First-principles data

At the MS-PBEl level, Ba₃FeSn₂O₉ (No. 164) (remark: doubtful: it includes the strain energy of another functional's geometry) shows a ΔE_f of -2.05 eV atom⁻¹.